Calculated properties

## gaseous MnCp(CO)(PH3), name: carbonyl(cyclopentadienyl)(phosphine)manganese
ωB97M-V without VV10//ωB97X-D3(BJ) results
remark: not checked against measurements; a ground state's spin is unsure
orientationally averaged static electronic polarizability: 18.9 Å³

## gaseous W(C2Me2)(CO)5, name: (2-butyne)pentacarbonyltungsten
ωB97M-V without VV10//ωB97X-D3(BJ) results
remark: not checked against measurements
orientationally averaged static electronic polarizability: 26.3 Å³